r2SCAN run on Cs3Na2Ti8O18 (cesium sodium titanium oxide) (space group C2/m, no. 12) (remark: the magnetic order is undecided) finished: net magnetization = 0.03 μB per atom
r2SCAN run on Cu9O2 (copper oxide) (space group Immm, no. 71) finished: net magnetization = 0.00 μB per atom
PBE0 run on strontium aluminate (SrAl2O4) (space group P2_1/m, no. 11) finished: net magnetization = 0.00 μB per atom
r2SCAN run on Zr-Ag compound ZrAg3 (space group I4/mmm, no. 139) finished: net magnetization = 0.00 μB per atom
rev-vdW-DF2 run on Y3C5I (space group C2/m) finished: net magnetization = 0.00 μB per atom
r2SCAN run on Ti2ZnBi3 (space group P-4m2) finished: net magnetization = 0.00 μB per atom
r2SCAN run on Li3CuGa2Al2Ge8N16 (space group P1) finished: net magnetization = 0.00 μB per atom
r2SCAN run on Cs3Ta2As4O12Cl (space group P2_1/m, no. 11) finished: net magnetization = 0.00 μB per atom
r2SCAN+rVV10 run on Hf-Pd-Zn-Pb compound Hf9PdZn3Pb (space group P4mm, no. 99) finished: net magnetization = 0.00 μB per atom
r2SCAN run on Ba4TcO6 (space group P4/mmm) finished: net magnetization = 0.00 μB per atom
r2SCAN run on Ti6N (titanium nitride) (space group P-31m, no. 162) finished: net magnetization = 0.00 μB per atom
r2SCAN+rVV10 run on Lu4Zr3O12 (lutetium zirconium oxide) (space group P-1, no. 2) finished: net magnetization = 0.00 μB per atom